| Crystal | Space group | Method | Result |
|---|---|---|---|
| Sr3Ga2TaO9 | #164 | HSE06 | magnitude of the largest O magnetic moment within atomic spheres 0.31 Bohr magnetons |
| C2H3AgN4 | #15 | r2SCAN+rVV10 shifted to the HSE06 gap | refractive index at 589 nm for light polarized at 38° to a 1.67; refractive index along the b axis at 589 nm 1.91; refractive index (589 nm, 45° from c) 1.93 |
| Nb6ZnIn | #65 | r2SCAN | elastic stiffness C44 42.5 GPa; elastic stiffness C55 110 GPa; elastic stiffness C66 109 GPa |
| PtGe4 | #68 | r2SCAN | bulk modulus B0 96 GPa |